Calculated properties

Compound; Symmetry; System; experiment; Method; Remark; Result
ZnSnP2; P-4m2; +2% biaxial strain in the (001) plane, other dimensions held; unstrained ZnSnP2 (I-42d): band gap = 1.45 eV (298 K); PBEsol; -; computed Eg^dir 0.374 eV
BaC2N2Se2; C2/c; -; -; PBEsol; without LO-TO splitting; highest phonon wavenumber at q = 0 (without LO–TO splitting) 2036 1/cm
rhombohedral Zn3MoO6; R3; -2% biaxial strain in the (0001) plane; -; RS-DDH; -; computed bandgap 3.32 eV
BaCaHf2O6; Imm2; -; -; HSE06; -; conduction-band effective mass 0.76 m₀
Au3In; Pmmn; -; -; LDA; -; electronic DOS in a window of about ±0.2 eV centered on the Fermi energy 0.312 states/eV per atom
trigonal Ga5In3N6As2; P3m1; -; -; PBEsol; -; formation energy per atom -0.14 eV/atom
rhombohedral MgScCu3Ag; R3m; -; -; PBEsol; without LO-TO splitting; highest phonon wavenumber at q = 0 (without LO–TO splitting) 298 1/cm
InGaO3 II; -; at 3 GPa; InGaO3 (β-Ga2O3 type, C2/m) at ambient pressure: band gap = 3.3 eV (approximate); rSCAN; -; computed bandgap 2.30 eV
In3Ga2As5; R3m; -; -; PBEsol; -; "a 4.184 Å; c-axis lattice parameter 51.40 Å; density ρ 5.488 g/cm3; mean NN distance 2.524 Å"
YV2Al4; I4/mmm; -; -; PBEsol; -; "electronic DOS in a window of about ±0.2 eV centered on the Fermi energy 0.598 states/eV per atom; Hill-averaged shear modulus GH 85.60 GPa; modulus of elasticity (Hill average) 207.0 GPa; elastic stiffness c11 203.3 GPa; elastic stiffness c12 100.1 GPa; elastic stiffness c13 54.53 GPa"
orthorhombic TaAu; Cmme; at 5 GPa; -; MACE-MPA-0 (machine-learned potential); without LO-TO splitting; highest phonon wavenumber at q = 0 (without LO–TO splitting) 144 1/cm
triclinic InGa5Al2O12; P1; -; -; PBEsol; -; "ε∞ (isotropic average) 4.168; polarization-averaged long-wavelength refractive index 2.042"
Zn2Ge; Fm-3m; -; -; HSE06; -; formation energy per atom 0.07 eV/atom
trigonal Ga8TeSe7; P3m1; -0.75% uniaxial strain along [11-20]; -; r2SCAN+D3(BJ); without LO-TO splitting; highest phonon wavenumber at q = 0 (without LO–TO splitting) 308 1/cm
tetragonal HfZrSi2O8; I-4; +2.4% biaxial strain in the (001) plane, other dimensions held; -; WC; -; computed bandgap 3.93 eV
rhombohedral IrSeF; R3m; -; -; HSE06+D3; -; cell volume per atom 17.4 Å³ per atom